{"compound": "gas-phase dissociative ionization e⁻ + Ni(allyl)(hfac) → Ni(hfac)⁺ + allyl + 2 e⁻", "system": "hfac: hexafluoroacetylacetonato", "method": "B2GP-PLYP-D3(BJ)//ωB97X-D3(BJ)", "remark": "not checked against measurements", "minimum energy thermochemically required for the reaction at 0 K [eV]": 11.24}